| Crystal | Space group | Method | Result |
|---|---|---|---|
| rhombohedral C<sub>6</sub>H<sub>9</sub>AsO<sub>6</sub> | R3c | r2SCAN+rVV10 | average volume of carbon atoms by Bader partitioning 8.3 Å3; average volume of hydrogen atoms by Bader partitioning 6.0 Å3; average volume of arsenic atoms by Bader partitioning 17.7 Å3; average volume of oxygen atoms by Bader partitioning 16.3 Å3 |
| SnCuAg₂Se₃S | Cm | r2SCAN+rVV10 | average volume of silver atoms by Bader partitioning 22.3 Å3; average volume of copper atoms by Bader partitioning 14.5 Å3; average volume of tin atoms by Bader partitioning 21.0 Å3; average volume of selenium atoms by Bader partitioning 29.2 Å3; average volume of sulfur atoms by Bader partitioning 25.2 Å3 |
| TcRu | P-6m2 | r2SCAN meta-GGA | average volume of technetium atoms by Bader partitioning 13.6 Å3; average volume of ruthenium atoms by Bader partitioning 14.1 Å3 |
| monoclinic PtBi<sub>5</sub> | Cm | r2SCAN+rVV10 | average volume of platinum atoms by Bader partitioning 24.1 Å3; average volume of bismuth atoms by Bader partitioning 30.5 Å3 |